DFT results

Task: estimate the r2SCAN meta-GGA result for double perovskite Sr2CuIrO6.
Answer: VB1–VB2 splitting in the spin channel of the VBM 0.17 eV

Q: What does r2SCAN meta-GGA give for tetragonal Ti2TaCu (P4/mmm, No. 123)?
A: The lightness (L*) is 79, the color coordinate a* is 6, the color parameter b* is 4 and the chroma C* is 8.

Q: What does r2SCAN meta-GGA give for monoclinic Pd3Pt2Bi2 (C2/m, No. 12)?
A: The Drude plasma energy ħΩ_p is 4.54 eV, the Fermi velocity vF (rms) is 5.07 ×10⁵ m/s, the interconnect figure of merit ρλ is 12.9 ×10⁻¹⁶ Ω m², the minimum plasma energy ħω_p is 3.76 eV, the largest principal plasma frequency is 4.90 eV and the ρλ along the most favorable axis is 11.3 ×10⁻¹⁶ Ω m².

Task: estimate the r2SCAN+U result for Mg2NiWO6 (R3).
Answer: 3d orbital population per Ni atom (occupied states) 8.2, band center ε_3d − E_VBM of occupied Ni states -2.37 eV, 5d orbital population per W atom (occupied states) 3.0, band center ε_5d − E_VBM of occupied W states -4.65 eV, 2p orbital population per O atom (occupied states) 5.1 and band center ε_2p − E_VBM of occupied O states -2.66 eV

Task: estimate the r2SCAN+rVV10 result for C8H4B2S6 (P21/c).
Answer: electric field gradient Vzz at B 2.76 ×10²¹ V/m², B-site field-gradient asymmetry parameter 0.86, magnitude of the B quadrupole coupling constant 2.71 MHz and max. NQR freq. (B) 1.51 MHz

Q: What does r2SCAN meta-GGA give for trigonal Hf3V8Sn (P3m1, No. 156)?
A: The DOS(EF) (with SOC) is 1.04 per eV per atom.

Q: What does r2SCAN+rVV10 give for orthorhombic TmAlS3 (Ama2, No. 40)?
A: The hole density-of-states effective mass is 3.5 mₑ, the hole effective density of states (Nv) at 300 K is 1.7e+20 cm^-3 and the splitting of the top two valence bands is 0.03 eV.

Q: What does r2SCAN meta-GGA give for Hf3NiAl2N (Fd-3m)?
A: The volume is 15 Å³ per atom.

Q: What does r2SCAN+rVV10 give for monoclinic C4H5AgN2 (P2_1/c, No. 14)?
A: The elastic modulus c11 is 22.4 GPa, the elastic modulus c12 is 12.3 GPa, the elastic modulus c13 is 8.0 GPa, the elastic modulus c22 is 31.5 GPa, the elastic modulus c23 is 27.0 GPa and the elastic modulus c33 is 126 GPa.

Q: What does r2SCAN meta-GGA give for Mg8IrPt2 (C2/m)?
A: The mean Bader basin volume V_Bader of Mg is 6.7 Å³, the mean Bader basin volume V_Bader of Ir is 52.9 Å³ and the mean Bader basin volume V_Bader of Pt is 46.1 Å³.

Task: estimate the r2SCAN meta-GGA result for Ni5InGa2 (I4/mmm).
Answer: lightness (L*) 78, color coordinate a* 2, color parameter b* 16 and chroma C* 16

Task: estimate the r2SCAN meta-GGA result for tetragonal HfTi4Ni (P4/mmm, No. 123).
Answer: product of resistivity and electron mean free path along the least favourable axis 15.9 ×10⁻¹⁶ Ω m²

Task: estimate the r2SCAN+U+rVV10 result for CsNa2TiBr6 (P1).
Answer: volume 32 Å³ per atom

Task: estimate the r2SCAN+rVV10 result for orthorhombic Cs2CaCuBr5 (Cmc2_1, No. 36).
Answer: mean Bader basin volume V_Bader of Cs 37.6 Å³, mean Bader basin volume V_Bader of Ca 13.8 Å³, mean Bader basin volume V_Bader of Cu 16.6 Å³ and mean Bader basin volume V_Bader of Br 40.9 Å³

Q: What does r2SCAN+U give for NiSnTaO6 (P42nm)?
A: The energy above hull (E_hull) is 105 meV per atom, the crystal density is 7.49 g/cm^3 and the ΔEf with SOC is -2.083 eV/atom.

Task: estimate the r2SCAN meta-GGA result for orthorhombic HfFeGa (Amm2, No. 38).
Answer: DOS(EF) (with SOC) 0.57 per eV per atom

Task: estimate the r2SCAN+U+rVV10 result for CoFeBrCl4 (C2/m).
Answer: electron effective mass m* (in-plane) 17 mₑ, m*_DOS (electrons) 13 mₑ, effective density of states in the conduction band at 300 K 1.2e+21 cm^-3, CB1–CB2 separation within the CBM spin channel 0.02 eV, mh* 38 mₑ and effective mass of holes within the layers 31 mₑ

Task: estimate the r2SCAN meta-GGA result for hexagonal Ba3AmRu2O9 (P6_3/mmc, No. 194).
Answer: volume 15 Å³ per atom

Task: estimate the HSE06 hybrid DFT result for Tl2Cu2S3 (Pnma).
Answer: calculated VBM–CBM gap 0.8 eV

Q: What does r2SCAN meta-GGA give for monoclinic Y6PtSe3S2 (C2/m, No. 12)?
A: The unscreened Drude ħω_p is 2.63 eV, the smallest principal value of unscreened ħω_p is 1.92 eV, the ħω of the lowest plasmon is 16.57 eV, the plasmonic FOM (−Re ε/Im ε) at 633 nm is 0.42, the solar absorptance αs (opaque) is 49 % and the visible light transmittance of a 10 nm film is 60 %.

Q: What does r2SCAN meta-GGA give for Pd2Cu2As (C2/c)?
A: The absorption cross section per particle volume (C_abs/V) for a small sphere immersed in water, 400 to 700 nm is 19 μm²/μm³ and the absorption cross section per particle volume (C_abs/V) for a small sphere immersed in water, 700 to 1350 nm is 5.3 μm²/μm³.

Task: estimate the r2SCAN meta-GGA result for monoclinic SrAl4O7 (C2/c, No. 15).
Answer: me* 0.44 mₑ

Task: estimate the r2SCAN shifted to the HSE06 gap result for trigonal Ge3Si2O(PO4)6 (P-31c, No. 163).
Answer: lowest photon energy with direct absorption coefficient α_dir ≥ 1 μm⁻¹ 7.31 eV, calculated blueshift of the absorption onset from the bandgap 0.69 eV, lowest photon energy with direct absorption coefficient α_dir ≥ 10 μm⁻¹ 7.85 eV, direct absorption coefficient at 589 nm 0.00 per μm and ideal solar cell efficiency for a 0.5 μm thick absorber with direct absorption only 0.0 %

Q: What does r2SCAN meta-GGA give for rhombohedral SrAgF6 (R-3m, No. 166)?
A: The mean Bader basin volume V_Bader of Ag is 11.2 Å³, the mean Bader basin volume V_Bader of Sr is 16.4 Å³ and the mean Bader basin volume V_Bader of F is 13.2 Å³.

Q: What does r2SCAN+rVV10 give for CdB3O3(OH)5·H2O (P-1)?
A: The effective electron mass at 3° to the c direction is 0.54 mₑ, the electron effective mass along an axis tilted 19 degrees from [1−10] is 0.56 mₑ and the electron effective mass along an axis tilted 18 degrees from [110] is 0.61 mₑ.

Q: What does r2SCAN meta-GGA give for cubic Y3MgN (Pm-3m, No. 221)?
A: The reflectivity at 450 nm is 45 %, the reflectivity at 550 nm is 46 %, the reflectivity at 633 nm is 43 % and the reflectivity at 650 nm is 44 %.

Task: estimate the r2SCAN+rVV10 result for triclinic C12H26Br2N2O2 (P-1, No. 2).
Answer: mean Bader basin volume V_Bader of C 7.7 Å³, mean Bader basin volume V_Bader of H 5.8 Å³, mean Bader basin volume V_Bader of O 16.2 Å³, mean Bader basin volume V_Bader of N 9.8 Å³ and mean Bader basin volume V_Bader of Br 40.5 Å³

Q: What does r2SCAN+rVV10 give for MnPdTe2 (R3m)?
A: The product of resistivity and electron mean free path along the least favourable axis is 49.9 ×10⁻¹⁶ Ω m² and the degree of transport spin polarisation is 41 %.

Q: What does r2SCAN meta-GGA give for tetragonal CuAl5Se8 (P-42m, No. 111)?
A: The minimum aluminum–selenium bond distance d_min is 2.37 angstrom and the minimum copper–selenium bond distance d_min is 2.43 angstrom.

Q: What does r2SCAN meta-GGA give for Ru2GaAs (P4/mmm)?
A: The lightness (L*) is 77, the color coordinate a* is -4, the color parameter b* is -5 and the chroma C* is 7.

Q: What does r2SCAN meta-GGA give for orthorhombic Ca2RhPtZn (Imm2, No. 44)?
A: The minimum rhodium–zinc bond distance d_min is 2.52 angstrom, the minimum platinum–zinc bond distance d_min is 2.59 angstrom and the minimum calcium–rhodium bond distance d_min is 2.99 angstrom.

Q: What does r2SCAN meta-GGA give for tetragonal FeNi2AuN (P4/mmm, No. 123)?
A: The g(EF) is 0.60 per eV per atom.